First-principles data

Pt4GeSi3 [Pm], uniaxial strain ∥ [010]: -0.5%; DFT-PBEsol; length of lattice vector a 5.640 Å; cell length b 3.605 Å; unit-cell edge length c 5.982 Å; theoretical density 12.80 g cm⁻³; mean nearest-neighbour distance 2.432 Å; d_min(Ge–first shell) 2.506 Å